First-principles data

- Ca2W2N5 (C2/m), (110) slab, 14.0 Å thick film: PET-OMat-S (machine-learned potential) surface formation energy 0.9 J/m²
- VCrRuGa (F-43m): PBEsol+SOC (remark: doubtful) magnetic moment 0.5 μB/atom
- MgCdSc3Ag (I4/mmm): r2SCAN K_0 69 GPa
- MgCu2O3 (Pmmn), point defect Bi(Cu), doped with 25% bismuth: optB88-vdW average DOS within approximately ±0.4 eV of the Fermi level 0.360 states/eV per atom
- Ta6W5Al (Immm), (001) surface, 13.6 Å film: r2SCAN vacuum work function 5.0 eV
- TaSn3S4Se4 (Pm), Cl substituting for Se (site 1 of 3), 1 in 8: mBEEF (remark: doubtful: it includes the strain energy of another functional's geometry) ΔE_sub -1.0 eV
- cassiterite (SnO2), point defect Pt(Sn), 1/8 substitution: DD-RSH-CAM calculated widest gap in the density of states around E_F 4.029 eV, calculated ε(lowest unoccupied) − ε(highest occupied) 4.029 eV; vs measured: undoped SnO2 (rutile, P42/mnm): band gap 3.5 eV
- Fe2Pd5 (C2/c): EAM (force field) mean atomic volume 14 Å3/atom
- BiSbTe (Pnma), neutral point defect Bi(Te), 24-atom host supercell, chemical potentials taken from the elemental phases: LDA (remark: doubtful: it includes the strain energy of another functional's geometry) energy of formation 0.6 eV
- NaCaP (F-43m): LDA (remark: doubtful) directional harmonic mean hole mass ⟨1/m_h*⟩⁻¹ 3.371 m0
- InSbSnS (R3m), (11-20) surface, 4.8 Å film: HISS+SOC calculated E_g 1.7 eV
- HfVS2Te2, 2D slab: r2SCAN+rVV10 vacuum work function 5.4 eV
- Ta5W2CN6 (P3m1), point defect O(N) (site 3 of 6), doped with 16.7% oxygen: mBEEF average DOS within approximately ±0.4 eV of the Fermi level 0.304 states/eV per atom
- Cs2Tl2Te2S (P-1): r2SCAN unit-cell edge length a 4.896 Å, b-axis lattice constant 8.217 Å, unit-cell edge length c 8.627 Å, theoretical density 5.371 g/cm³, mean NN distance 3.018 Å, mean separation ⟨d⟩ between sulfur and its 2 closest neighbors 2.635 Å
- Y2Pt2In3 (C2/m), neutral Y vacancy, 28-atom cell, from the pure elements: HSE06 (remark: doubtful: it includes the strain energy of another functional's geometry) energy of formation 3.2 eV
- RuNiCuAl3 (P3m1), neutral Ru vacancy, 36-atom cell: r2SCAN average DOS within approximately ±0.4 eV of the Fermi level 0.392 states/eV per atom
- YNb2Pd9 (P4/mmm), neutral point defect v(Nb), calculated in a cell of 24 atoms: r2SCAN average DOS within approximately ±0.4 eV of the Fermi level 0.360 states/eV per atom
- WMoS2SeTe (P3m1), neutral point defect v(Te) (site 2 of 2), 36-atom host supercell, chemical potentials taken from the elemental phases: optPBE-vdW (remark: doubtful: it includes the strain energy of another functional's geometry) energy of formation 1.0 eV
- infinite-layer SrCuO2 (P4/mmm), point defect Ga(Cu), 1/8 substitution: HSE06 ΔE_sub -2.3 eV
- CaZrV2O8 (I-4m2): HSE06 calculated widest gap in the density of states around E_F 4.067 eV, calculated ε(lowest unoccupied) − ε(highest occupied) 4.067 eV
- Ti2V2N (P4/mmm): RPA@r2SCAN (remark: doubtful: it includes the strain energy of another functional's geometry) excess enthalpy over a mechanical mixture of Pm-3m Ti4N and Pm-3m V4N -20.11 meV per atom
- Hf2Zr2N3 (P-1), neutral Zr vacancy, 28-atom cell: PBEsol average DOS within approximately ±0.4 eV of the Fermi level 0.337 states/eV per atom
- CaMg3CuSe5 (Imm2): LDA (remark: doubtful: it includes the strain energy of another functional's geometry) formation enthalpy -1.1 eV/atom
- TiCu4Al (Cmmm): PET-MAD-S 1.6 (machine-learned potential) K_0 140 GPa
- VTaNbC3 (I4mm), (110) slab, 6.5 Å thick film: PBEsol vacuum work function 3.7 eV
- ordered Zr0.4Ti0.6N (Immm), (010) slab, 4.4 Å thick film: r2SCAN vacuum work function 2.6 eV
- Sr2Pt4Zn3Al (P-4m2): r2SCAN average DOS within approximately ±0.4 eV of the Fermi level 0.316 states/eV per atom
- HfZrCSi (P4/mmm), (110) slab, 10.0 Å thick film: PBEsol vacuum work function 4.5 eV
- ScHfAg (Pnma), (110) slab, 8.5 Å thick film: PBEsol average DOS within approximately ±0.2 eV of the Fermi level 1.020 states/eV per atom
- VTeSe4 (C2/m), 2D slab, 1L: HSEsol (remark: doubtful) EA 5.5 eV
- SrCa2Pd2 (P4/mbm), (100) slab, 3.9 Å thick film: r2SCAN+SOC (remark: doubtful) average DOS within approximately ±0.2 eV of the Fermi level 0.373 states/eV per atom
- RuNi (P3m1), (11-20) slab, 5.2 Å thick film: HSEsol calculated E_g 0.0 eV